{"compound": "tetragonal PbTiO3", "space_group": "P4mm", "system": "neutral Pb vacancy, under +2% of biaxial strain in the (001) plane, 40-atom cell, from the pure elements", "method": "AM05", "remark": "doubtful: it includes the strain energy of another functional's geometry", "formation energy [eV]": 4.3}
{"compound": "Ga4PN3", "space_group": "P-43m", "system": "neutral N-on-P antisite, 64-atom cell, from the pure elements", "method": "DFT-LDA", "formation energy [eV]": -2.0}
{"compound": "rhombohedral Tl3SbS3", "space_group": "No. 160", "system": "neutral thallium vacancy defect, 28-atom cell, from the pure elements", "method": "DFT (PBE)", "remark": "doubtful: it includes the strain energy of another functional's geometry", "formation energy [eV]": 1.4}
{"compound": "monoclinic BiSbSeTe2", "space_group": "No. 8", "system": "neutral bismuth self-interstitial, 30-atom cell, from the pure elements", "method": "DFT-LDA", "remark": "doubtful: it includes the strain energy of another functional's geometry", "formation energy [eV]": 1.9}
{"compound": "Sc2BC2", "space_group": "I4/mmm", "system": "neutral He interstitial, 25-atom cell, from the pure elements", "method": "r2SCAN meta-GGA", "formation energy [eV]": 2.0}
{"compound": "monoclinic indium aluminum arsenide (In4AlAs5)", "space_group": "No. 8", "system": "neutral arsenic vacancy defect (site 3 of 5), 30-atom cell, from the pure elements", "method": "DFT (PBE)", "formation energy [eV]": 2.2}
{"compound": "rutile vanadium(IV) oxide", "space_group": "No. 136", "system": "neutral oxygen vacancy defect, 24-atom cell, O-rich", "method": "DFT-LDA", "formation energy [eV]": 4.4}
{"compound": "Mo2S3Se", "space_group": "P3m1", "system": "neutral Se interstitial, 24-atom cell, from the pure elements", "method": "PET-OMat-S+D3(BJ) (machine-learned potential)", "formation energy [eV]": 3.0}
{"compound": "rhombohedral tantalum niobium hafnium carbide (TaNb2HfC3)", "space_group": "No. 160", "system": "neutral hafnium vacancy defect, 28-atom cell, from the pure elements", "method": "PET-OMat-S (machine-learned potential)", "formation energy [eV]": 3.7}
{"compound": "rhombohedral TaSiC2", "space_group": "No. 160", "system": "neutral carbon-on-silicon antisite, 28-atom cell, from the pure elements", "method": "DFT (PBEsol)", "formation energy [eV]": 4.2}
{"compound": "orthorhombic rhenium aluminum boride (Re2AlB2)", "space_group": "No. 65", "system": "neutral aluminum vacancy defect, 25-atom cell, from the pure elements", "method": "DFT-LDA", "formation energy [eV]": 1.5}
{"compound": "orthorhombic iron cobalt boride (Fe3CoB2)", "space_group": "No. 42", "system": "neutral iron-on-cobalt antisite, under +1.6% of biaxial strain in the (010) plane ({110} on the underlying tetragonal axes), 24-atom cell, from the pure elements", "method": "MACE-MPA-0 (machine-learned potential)", "formation energy [eV]": 0.0}
{"compound": "alpha-Ta2C", "space_group": "P-3m1", "system": "neutral Ta vacancy, 27-atom cell, Ta-rich", "method": "MACE-MPA-0 (machine-learned potential)", "formation energy [eV]": 4.4}
{"compound": "tetragonal Hf-Pd-Bi compound HfPdBi", "space_group": "No. 107", "system": "neutral bismuth-on-palladium antisite, 27-atom cell, from the pure elements", "method": "r2SCAN meta-GGA", "formation energy [eV]": 2.1}
{"compound": "trigonal Cd3HgSe2Te2", "space_group": "No. 156", "system": "neutral tellurium vacancy defect (next to 1 Cd and 3 Hg), 32-atom cell, from the pure elements", "method": "PET-OMat-S+D3(BJ) (machine-learned potential)", "formation energy [eV]": 1.6}
{"compound": "tetragonal cobalt nickel silicide (CoNi3Si8)", "space_group": "No. 123", "system": "neutral cobalt vacancy defect, 48-atom cell, from the pure elements", "method": "DFT-LDA", "formation energy [eV]": 3.6}